Calculated properties

According to PBEsol, P substituting for Se in NaHSe (space group No. 40) (1 in 16) (remark: doubtful: the result may have an error that comes from the set-up or the analysis) has a maximum spin magnetic moment on a single atom of 0.118 Bohr magnetons.

At the LDA level, FeC₆N₆H₈O₂ (space group No. 12) shows a maximum spin magnetic moment on a single atom of 3.466 Bohr magnetons.

At the HSE06 level, Ni2PbPtO6 (space group R3) shows a maximum spin magnetic moment on a single atom of 1.689 Bohr magnetons.

According to vdW-DF2, LiOsCl₆ (space group No. 12) has a maximum spin magnetic moment on a single atom of 1.837 Bohr magnetons.

According to r2SCAN+rVV10, ilmenite-type NaMnCl₃ has a maximum spin magnetic moment on a single atom of 4.562 Bohr magnetons.

At the PBEsol+SOC level, α-NdB₃O₆ (remark: doubtful) shows a maximum spin magnetic moment on a single atom of 2.780 Bohr magnetons and a largest single-atom μ_orb (magnitude) of 1.803 Bohr magnetons.

At the r2SCAN level, a (001)-oriented surface of EuH₂ (space group No. 62) (13.8 Å film) shows a maximum spin magnetic moment on a single atom of 6.557 Bohr magnetons.

According to PBEsol, Sn substituting for As (site 1 of 3) in Pb₂As₃O₆Br (space group No. 11) (1 in 12) (remark: doubtful: differences from other cells or methods may come from unequal k-meshes, smearings or other settings) has a maximum spin magnetic moment on a single atom of 0.124 Bohr magnetons.

According to r2SCAN, a (112̄0)-oriented surface of KCrOsO₆ (space group No. 149) (5.1 Å film) (remark: not the ground state) has a maximum spin magnetic moment on a single atom of 0.892 Bohr magnetons.

At the HSE06 level, FeIn₂S₄ (space group No. 121) shows a maximum spin magnetic moment on a single atom of 3.425 Bohr magnetons.

According to HSE12, a (101̄1)-oriented surface of karelianite (V₂O₃) (4.0 Å film) has a maximum spin magnetic moment on a single atom of 1.445 Bohr magnetons.

According to HSE06, a (100)-oriented surface of RbMoPO₅Cl (space group No. 129) (9.7 Å film) has a maximum spin magnetic moment on a single atom of 0.903 Bohr magnetons.

At the HISS level, Br substituting for O (3-fold site) in LuSeO₃F (space group No. 11) (1 in 12) (remark: doubtful: differences from other cells or methods may come from unequal k-meshes, smearings or other settings) shows a maximum spin magnetic moment on a single atom of 0.171 Bohr magnetons.

According to r2SCAN, Cs2Co3S4 (space group C2/m) has a maximum spin magnetic moment on a single atom of 2.465 Bohr magnetons.

According to PBEsol, a (112̄0)-oriented surface of RbEuS₂ (space group No. 166) (4.1 Å film) (remark: doubtful: the result may have an error that comes from the set-up or the analysis) has a maximum spin magnetic moment on a single atom of 6.352 Bohr magnetons.

At the HISS level, the (11-20) surface of BaCo2F6 (space group P-31m) (10.6 Å film) shows a maximum spin magnetic moment on a single atom of 2.741 Bohr magnetons.

At the r2SCAN+rVV10 level, K₃NiO₂ (space group No. 92) shows a maximum spin magnetic moment on a single atom of 0.845 Bohr magnetons.

At the PBEsol level, a (001)-oriented surface of Cs₄RuO₄ (space group No. 87) (8.8 Å film) (remark: not the ground state) shows a maximum spin magnetic moment on a single atom of 1.073 Bohr magnetons.

At the r2SCAN+D3(BJ) level, a two-dimensional (2D) nanosheet of VSnS₄ (space group No. 13) (1 layer) shows a maximum spin magnetic moment on a single atom of 1.176 Bohr magnetons.

According to TASK, Hf₃VO₈ (space group No. 12) has a maximum spin magnetic moment on a single atom of 1.101 Bohr magnetons.

According to AM05, Ni₂V₂O₇ (space group No. 15) (remark: not the ground state) has a maximum spin magnetic moment on a single atom of 1.505 Bohr magnetons.

According to HSE06, the (11-20) surface of La2ZnCrO6 (space group R-3) (11.1 Å film) has a maximum spin magnetic moment on a single atom of 2.540 Bohr magnetons.

At the mBEEF level, a (001)-oriented surface of CrAsSe (space group No. 198) (12.1 Å film) shows a maximum spin magnetic moment on a single atom of 3.228 Bohr magnetons.

At the r2SCAN+rVV10 level, Ba2CuGe2O7 (space group P-421m) shows a maximum spin magnetic moment on a single atom of 0.695 Bohr magnetons.